DFT results

Task: estimate the r²SCAN result for Lu on Hf's site next to Ta on Hf's site in monoclinic HfO2 (space group P21/c) (charge 0).
Answer: atoms-in-molecules (AIM) charge of one oxygen atom 3.0 Å from the defect's center -1.36 e, atoms-in-molecules (AIM) charge of one hafnium atom 3.1 Å from the defect's center 2.65 e, atoms-in-molecules (AIM) charge of one oxygen atom 3.3 Å from the defect's center -1.37 e, atoms-in-molecules (AIM) charge of one oxygen atom 3.7 Å from the defect's center -1.34 e, atoms-in-molecules (AIM) charge of one oxygen atom 3.8 Å from the defect's center -1.36 e and atoms-in-molecules (AIM) charge of one oxygen atom 4.0 Å from the defect's center -1.33 e

Task: estimate the r2SCAN on r2SCAN+rVV10 geometries result for a surface O atom (bonded to 3 Zr, and to Hf of the adsorbate; 1.3 Å below the adsorbate-free surface's top heavy atom) beside the adsorbed product of the step O-H* + O-HfCl3* → (O)2HfCl2* + HCl (earlier: HfCl4 binds at O-H and loses Cl as HCl) on hydroxylated ($\bar{1}$11) face of monoclinic-phase ZrO$_2$ bearing 4.5 bridging OH groups per square nanometer (coverage 0.75 × 10¹⁴ cm⁻²) (remark: the product may have lower forms).
Answer: ground-state QTAIM charge of O -1.35 e and final-state Bader charge of O, including the core-hole charge -0.83 e

Q: What does r²SCAN give for a pair made of an interstitial copper atom and zirconium replacing silicon in α-quartz SiO$_2$ (space group P3$_2$21) (charge +1, atom: O with 1 Si at 1.63 Å, 1 Zr at 2.00 Å and 1 Cu at 2.04 Å, 2.0 Å from the defect)?
A: The O Bader charge q (ground state) is -1.45 e and the shift in the QTAIM atomic charge of O from its value in the defect-free crystal is 0.18 e.